Calculated properties

## reaction Hf(CH3O)(MeCp)2(NH2)* → Hf(CH3OH)(MeCp)2(NH)* on Hf/N-terminated HfN(100)
RPBE//rev-vdW-DF2 results
remark: the barrier may be far too high, as the path may not begin at the reactant's lowest pose; the top lies below the separated reactants or products
Ea from the adsorbed reactant: 2.00 eV